Formula, Symmetry, Case, Theory, Remark, Result, experiment
Ga₂NAs, Pmc2₁, "neutral point defect As_Ga (site 2 of 2), 32-atom supercell, elemental reference states", GGA-PBEsol, -, ΔEf 1.59 eV, -
Mg₄Cd₄S₄TeSe₃, I4/mmm, -, HSE, doubtful: the cell and its end members may not have kept one structure, "energy of mixing ΔE_mix (reference states: MgCdSSe and MgCdSTe, both in space group P4/mmm) 6.948 meV atom⁻¹", -
Sc6InS4, P21/m, "neutral Sc vacancy (6-fold site), 44-atom cell", GGA-PBEsol, -, average DOS within approximately ±0.4 eV of the Fermi level 0.532 states/eV per atom, -
AgCl (silver chloride), R3m, "(112̄0) surface plane, 8.4-Å-thick slab", HSE12, -, E_vac − E_CBM 4.31 eV, AgCl (Fm-3m): electron affinity = 3 eV
Sc₄Rh₂CoPd(101̄0) slab, R3̄m, 3.9-Å-thick slab, r²SCAN, -, vacuum work function 2.99 eV, -
BaNb₅O₈, P4/m, "neutral point defect Arᵢ, 28-atom supercell, elemental reference states", GGA-PBEsol, -, ΔEf 6.59 eV, -
Ba₄Bi₂S, C2/m, "neutral point defect v_S, 28-atom supercell, elemental reference states", SevenNet-0 (machine-learned potential), -, ΔEf 3.74 eV, -
Ti2NAs, R3m, "(11-20) surface, 4.7 Å film", r²SCAN, -, E_vac − E_CBM 4.13 eV, -
YScVAsO₈, I4̄m2, -, PET-OMat-S+D3(BJ) (machine-learned potential), -, "elastic stiffness c44 47.68 GPa; ω_max(Γ) of the simulation cell 910.5 cm-1; energy of mixing ΔE_mix (reference states: Y₂VAsO₈ and Sc₂VAsO₈, both in space group I4̄m2) 27.53 meV atom⁻¹; Voigt-Reuss-Hill Poisson ratio ν_VRH 0.331; longitudinal sound speed in the polycrystalline material 6.997 km/s; transverse acoustic velocity vT in polycrystalline form 3.516 km/s", -
YSeF (yttrium fluoroselenide), P4/nmm, "neutral point defect v_Y, 24 atoms per supercell", PBEsol+SOC, doubtful, net spin magnetisation per cell 0.079 μB; maximum local spin moment 0.026 μB, -
Sr₂Rh₅Ge₄, Fmmm, "point defect Sb_Ge, 1 out of 12", vdW-DF3-opt1, -, average DOS within approximately ±0.4 eV of the Fermi level 0.389 states/eV per atom, -
In₅Ga₂AsSb₆, P1, "neutral point defect As_Ga (next to 4 Sb), 28-atom supercell, elemental reference states", r²SCAN+D3(BJ)-ATM+SOC, doubtful: it includes the strain energy of another functional's geometry, ΔEf 1.56 eV, -